Computed values

Be3B7N7Te3 in P-3, H in an interstitial position / the study of a defect (r2SCAN+rVV10, against HSE06's band edges) / E_f(defect) at EF = (EV + EC)/2 for the most favorable chemical potentials: 1.74 eV
PbSnP4N8 in Cm, Si-on-P substitution / the study of a defect (r2SCAN+rVV10, against HSE06's band edges, with one trapped carrier's self-interaction removed) / E_f(defect) at EF = (EV + EC)/2 for the most favorable chemical potentials: 0.85 eV